Calculated properties

rev-vdW-DF2 gives an ordered monolayer of the thiol C12H23F3S (R-SH → RS* + H*, R = 12,12,12-trifluorododecyl, H* on a surface anion) on unmodified HfO2(-111) in the monoclinic phase (2.29 molecules per nm², 1 per cell) (remark: this kind of calculation missed its lab check; such changes were mostly too negative) a surface-dipole contribution to the work function change on coating (vacuum-level step, no band bending) of -0.44 eV.

BEEF-vdW on rev-vdW-DF2 geometries gives an ordered monolayer of the thiol C6HF5S (R-SH → RS* + ½ H2, R = pentafluorophenyl) on bare Cu(111) (2.6 molecules per nm², 1 per cell) (remark: this kind of calculation missed its lab check; without the metal adatoms that real thiolates bind; such changes were mostly too negative) a coating-induced work function change of 0.29 eV.